MgYNaCl6 in No. 146, element: Na, temperature: 600, vacancies: 2 / PET-MAD, by classical dynamics (remark: an upper limit) / log₁₀ D*(Na) (value or upper bound, 600 K, 2% Na vacancies, uMLIP MD) -6.14 cm²/s / log₁₀ σ_Na (ionic, 600 K, 2% of Na sites vacant, universal-potential MD, value or upper limit) -2.07 S/cm